Calculated properties

excess Pt atom in non-crystalline Si3N4, defect charge +2, energetically preferred site of each cell, arithmetic mean over cells | DFT-r2SCAN (remark: a learned potential made the glass; the guest binds to a flaw of the glass in some cells) | Bader charge of Pt 0.55 e | net spin moment 0.0 μB